Sc on Hf's site next to a vacancy of O in monoclinic HfO2 (space group P21/c) (charge 0, spin 1/2, on the O site with 3 Hf at a mean 2.08 Å, about C1 symmetry, nucleus: O with 3 Hf at 2.10 to 2.26 Å and 1 Sc at 2.23 Å, 4.43 Å from the atom with the most spin) was studied in HSE06, where its ¹⁷O HFC principal value A_ii (lowest in magnitude) equals -7.52 MHz, its ¹⁷O principal hyperfine coupling constant (middle by magnitude) equals -7.72 MHz, its ¹⁷O HFC principal value A_ii (greatest in magnitude) equals -19.0 MHz and its core contribution to the ¹⁷O Fermi contact term equals 2.40 MHz.
Ca substituting for Al neighboring Ge substituting for Al in sapphire (alumina) (charge +1, spin 1/2, about C1 symmetry, nucleus: O with 3 Al at 1.86 to 1.94 Å, 1 O at 2.12 Å and 1 Ca at 2.14 Å, 2.12 Å from the atom with the most spin) was studied in HSE06, where its ¹⁷O HFC principal value A_ii (lowest in magnitude) equals 1.12 MHz, its ¹⁷O principal hyperfine coupling constant (middle by magnitude) equals 1.67 MHz, its ¹⁷O HFC principal value A_ii (greatest in magnitude) equals -214 MHz and its core contribution to the ¹⁷O Fermi contact term equals 59.9 MHz.
Within HSE06, Ni on Ti's site in rutile TiO2 (space group P42/mnm) (charge +1, spin 1/2, about C1 symmetry, nucleus: O with 3 Ti at 1.89 to 2.05 Å, 2.78 Å from the atom with the most spin, mean of 2 alike) (remark: this charge is never the stable one; the ground state is unsure) is found to have a ¹⁷O HFC principal value A_ii (lowest in magnitude) of -0.45 MHz, a ¹⁷O principal hyperfine coupling constant (middle by magnitude) of -0.67 MHz, a ¹⁷O HFC principal value A_ii (greatest in magnitude) of -12.4 MHz and a core contribution to the ¹⁷O Fermi contact term of 3.16 MHz.
Sr substituting for Ga in monoclinic gallium oxide (charge 0, spin 1/2, on the Ga site with 6 O at a mean 2.00 Å, about C1 symmetry, nucleus: O with 3 Ga at 1.86 to 2.05 Å, 2.38 Å from the atom with the most spin) was studied in HSE06 (remark: a lower, rearranged state exists), where its ¹⁷O HFC principal value A_ii (lowest in magnitude) equals -16.7 MHz, its ¹⁷O principal hyperfine coupling constant (middle by magnitude) equals -17.3 MHz, its ¹⁷O HFC principal value A_ii (greatest in magnitude) equals -165 MHz and its core contribution to the ¹⁷O Fermi contact term equals 42.3 MHz.
Within HSE06, Pt substituting for Ge in rutile germanium dioxide (charge +1, spin 1/2, about D2h symmetry, nucleus: O with 3 Ge at 1.88 to 1.90 Å, 3.92 Å from the atom with the most spin, mean of 8 alike) is found to have a ¹⁷O HFC principal value A_ii (lowest in magnitude) of 0.70 MHz, a ¹⁷O principal hyperfine coupling constant (middle by magnitude) of 0.78 MHz, a ¹⁷O HFC principal value A_ii (greatest in magnitude) of -3.08 MHz and a core contribution to the ¹⁷O Fermi contact term of 0.91 MHz.
Within HSE06, Mg substituting for In neighboring Si substituting for In in bixbyite indium oxide (charge +1, spin 1/2, on the In site with 6 O at a mean 2.18 Å and the In site with 6 O at a mean 2.19 Å, about C1 symmetry, nucleus: O with 4 In at 2.13 to 2.23 Å, 2.67 Å from the atom with the most spin) (remark: a lower, rearranged state exists) is found to have a ¹⁷O HFC principal value A_ii (lowest in magnitude) of 2.25 MHz, a ¹⁷O principal hyperfine coupling constant (middle by magnitude) of 2.73 MHz, a ¹⁷O HFC principal value A_ii (greatest in magnitude) of -19.4 MHz and a core contribution to the ¹⁷O Fermi contact term of 5.87 MHz.
Cr on Hf's site in HfZrO4 (space group Pc) (polar orthorhombic phase, Hf and Zr in alternate (001) planes, charge -1, spin 3/2, about C1 symmetry, nucleus: O with 1 Cr at 2.05 Å, 1 Zr at 2.12 Å and 1 Hf at 2.13 Å, 2.05 Å from the atom with the most spin) was studied in HSE06, where its ¹⁷O HFC principal value A_ii (lowest in magnitude) equals 1.35 MHz, its ¹⁷O principal hyperfine coupling constant (middle by magnitude) equals 2.42 MHz, its ¹⁷O HFC principal value A_ii (greatest in magnitude) equals 5.88 MHz and its core contribution to the ¹⁷O Fermi contact term equals -0.14 MHz.
Ca substituting for Zr neighboring Cl substituting for O in monoclinic zirconia (charge -2, spin 1/2, on the O site with 3 Zr at a mean 2.09 Å, about C1 symmetry, nucleus: O with 4 Zr at 2.12 to 2.37 Å, 2.13 Å from the atom with the most spin) was studied in HSE06, where its ¹⁷O HFC principal value A_ii (lowest in magnitude) equals 6.71 MHz, its ¹⁷O principal hyperfine coupling constant (middle by magnitude) equals -9.81 MHz, its ¹⁷O HFC principal value A_ii (greatest in magnitude) equals 9.86 MHz and its core contribution to the ¹⁷O Fermi contact term equals 2.27 MHz.
Within HSE06, Sc substituting for Y in bixbyite yttrium oxide (charge +1, spin 1/2, on the Y site with 6 O at a mean 2.28 Å, about C1 symmetry, nucleus: O with 4 Y at 2.23 to 2.34 Å, 3.06 Å from the atom with the most spin) is found to have a ¹⁷O HFC principal value A_ii (lowest in magnitude) of 1.54 MHz, a ¹⁷O principal hyperfine coupling constant (middle by magnitude) of 1.59 MHz, a ¹⁷O HFC principal value A_ii (greatest in magnitude) of -9.19 MHz and a core contribution to the ¹⁷O Fermi contact term of 2.90 MHz.
F substituting for O neighboring Sr substituting for La in hexagonal lanthanum oxide (charge +1, spin 1/2, on the O site with 6 La at a mean 2.73 Å, about C1 symmetry, nucleus: O with 3 La at 2.34 to 2.49 Å and 1 Sr at 2.43 Å, 3.06 Å from the atom with the most spin) was studied in HSE06 (remark: a lower, rearranged state exists), where its ¹⁷O HFC principal value A_ii (lowest in magnitude) equals 2.36 MHz, its ¹⁷O principal hyperfine coupling constant (middle by magnitude) equals 2.48 MHz, its ¹⁷O HFC principal value A_ii (greatest in magnitude) equals -22.4 MHz and its core contribution to the ¹⁷O Fermi contact term equals 7.10 MHz.
Within HSE06, B substituting for Si neighboring the K interstitial in quartz (silica) (space group P3221, trigonal) (charge +1, spin 1/2, about C1 symmetry, nucleus: O with 1 Si at 1.65 Å and 1 K at 2.44 Å, with the most spin) is found to have a ¹⁷O HFC principal value A_ii (lowest in magnitude) of 92.4 MHz, a ¹⁷O principal hyperfine coupling constant (middle by magnitude) of 94.1 MHz, a ¹⁷O HFC principal value A_ii (greatest in magnitude) of -306 MHz and a core contribution to the ¹⁷O Fermi contact term of 111 MHz.
Within HSE06, Ni on Sn's site in rutile SnO2 (space group P42/mnm) (charge -1, spin 3/2, about D2h symmetry, nucleus: O with 1 Ni at 2.01 Å and 2 Sn at 2.05 Å, 2.01 Å from the atom with the most spin, mean of 2 alike) (remark: the ground state is unsure) is found to have a ¹⁷O HFC principal value A_ii (lowest in magnitude) of -16.7 MHz, a ¹⁷O principal hyperfine coupling constant (middle by magnitude) of -24.2 MHz, a ¹⁷O HFC principal value A_ii (greatest in magnitude) of -33.1 MHz and a core contribution to the ¹⁷O Fermi contact term of 5.96 MHz.
Co substituting for Hf in zircon-type hafnium silicate (charge -2, spin 3/2, about Cs symmetry, nucleus: O with 1 Si at 1.60 Å, 1 Co at 2.05 Å and 1 Hf at 2.16 Å, 2.05 Å from the atom with the most spin) was studied in HSE06, where its ¹⁷O HFC principal value A_ii (lowest in magnitude) equals -14.0 MHz, its ¹⁷O principal hyperfine coupling constant (middle by magnitude) equals -14.4 MHz, its ¹⁷O HFC principal value A_ii (greatest in magnitude) equals -20.8 MHz and its core contribution to the ¹⁷O Fermi contact term equals 0.95 MHz.
Ga on Mg's site next to interstitial H in MgO (space group Fm-3m) (charge +1, spin 1/2, about C4v symmetry, nucleus: O with 1 Ga at 1.85 Å and 5 Mg at 2.11 to 2.17 Å, 3.55 Å from the atom with the most spin) was studied in HSE06 (remark: this charge is never the stable one), where its ¹⁷O HFC principal value A_ii (lowest in magnitude) equals -4.67 MHz, its ¹⁷O principal hyperfine coupling constant (middle by magnitude) equals -4.67 MHz, its ¹⁷O HFC principal value A_ii (greatest in magnitude) equals -8.83 MHz and its core contribution to the ¹⁷O Fermi contact term equals 0.49 MHz.